Computed values

Q: What does ωB97X-D3(BJ) give for gaseous YCl2(OtBu)⁻ (doublet, anion of: (tert-butoxo)dichloroyttrium)?
A: The Y(center)–Cl(ligand) distance is 2.528 Å, the Y–O distance is 2.023 Å, the Cl–Y–Cl interatomic angle is 112 degrees, the min ∠Cl-Y-O is 109 degrees and the maximum Cl-Y-O angle is 110 degrees.